First-principles data

SnH3Cl in Cmc21, No. 36 by rVV10 => formation enthalpy -0.1 eV/atom
Ni2Mn in Cm, No. 8 by SevenNet-0 (machine-learned potential) => formation enthalpy -0.1 eV/atom